Calculated properties

Formula  Theory  Remark  Result
Sc$_{4}$C$_{3}$ (110)/GaAs (110)  r²SCAN+rVV10  -  work of separation 2.04 J/m2; minimum interfacial distance 1.92 Å; dipole-induced potential shift at the interface -1.76 eV
Au(111) on ZnWO4(010) (wolframite structure)  r²SCAN+rVV10  this method failed a lab check: a work of adhesion's change between two substrates  work of separation 0.590 J/m2; W$_{ad}$ (capped at 2γ_metal) 0.588 J/m2; Young contact angle θ$_{Y}$ 121 degrees
VN (100)/Ba$_{2}$SnO$_{4}$ (001) interface  r²SCAN+rVV10 with HSE06 band edges  this method failed a lab check: a barrier's change between two metals on one substrate  n-type SBH 1.01 eV; p-type SBH 3.41 eV
P63/mmc VP(10-10) on P4/nmm Ba2OTe(001)  r²SCAN+rVV10  this method failed a lab check: work of separation  work of separation 0.431 J/m2
Mo$_{5}$Si$_{3}$ (100)/MoSi$_{2}$ (001)  r²SCAN+rVV10  -  work of separation 4.17 J/m2; minimum interfacial distance 2.30 Å; Φ(Mo$_{5}$Si$_{3}$) − Φ(MoSi$_{2}$) -0.284 eV
vertical TiNBr/PbFI heterostructure of monolayers  r²SCAN+rVV10 with HSE06 band edges  this method failed a lab check: barrier for holes  valence-band edge of PbFI above that of TiNBr -0.0202 eV
Sb(0001) on ZrO2(101) (tetragonal zirconia structure)  r²SCAN+rVV10  -  film–substrate separation 2.83 Å
AlPO$_{4}$ (10$\bar{1}$0) on a RbLuS$_{2}$ (10$\bar{1}$4) substrate  r²SCAN+rVV10 with HSE06 band edges  -  valence-band edge of AlPO$_{4}$ above that of RbLuS$_{2}$ -2.93 eV; conduction-band edge of AlPO$_{4}$ above that of RbLuS$_{2}$ 1.68 eV
CsPbCl$_{3}$ (100) on a GaAs (100) substrate, lattice match 2  r²SCAN+rVV10 with HSE06 band edges  -  valence-band edge of CsPbCl$_{3}$ above that of GaAs -0.476 eV; conduction-band edge of CsPbCl$_{3}$ above that of GaAs -0.229 eV
F-43m InP(100) on Fm-3m SrO(100)  r²SCAN+rVV10 with HSE06 band edges  -  valence-band edge of InP above that of SrO 2.06 eV; conduction-band edge of InP above that of SrO -1.34 eV
PbW/ZrO$_{2}$ interface  r²SCAN  a learned potential made the glass; this method failed a lab check: effective work function on HfO₂  EWF 4.21 eV
InP (110) on a K$_{3}$Bi (10$\bar{1}$0) substrate, lattice match 2  r²SCAN+rVV10 with HSE06 band edges  -  valence-band edge of InP above that of K$_{3}$Bi -1.32 eV; conduction-band edge of InP above that of K$_{3}$Bi -0.105 eV
CoGe$_{2}$ (111)/AlN (10$\bar{1}$0), lattice match 4  r²SCAN+rVV10  this method failed a lab check: work of separation  work of separation 1.70 J/m2
AlInAs$_{2}$ (100) [zincblende (110)]/Li$_{3}$TaO$_{4}$ (001), lattice match 2  r²SCAN+rVV10  -  work of separation 0.865 J/m2; minimum interfacial distance 1.75 Å; dipole-induced potential shift at the interface 1.35 eV
W$_{3}$Mn/Al$_{2}$O$_{3}$ interface  r²SCAN  a learned potential made the glass; this method failed a lab check: effective work function on HfO₂  EWF 4.04 eV
CdO (100) on a ZnO (10$\bar{1}$0) substrate  r²SCAN+rVV10 with HSE06 band edges  -  valence-band edge of CdO above that of ZnO -0.0243 eV; conduction-band edge of CdO above that of ZnO -1.67 eV